Task: estimate the r2SCAN meta-GGA result for ordered AlP<sub>0.5</sub>Sb<sub>0.5</sub> (P3m1, trigonal).
Answer: lowest optical phonon at the zone centre (negative if imaginary) 76.23 cm⁻¹, mean lattice thermal conductivity at 300 K 36.70 W/(m K), lattice thermal conductivity across the c axis at 300 K 42.41 W/(m K), lattice thermal conductivity along the c axis at 300 K 25.29 W/(m K) and mean lattice thermal conductivity at 300 K with a single isotope of each element 37.60 W/(m K)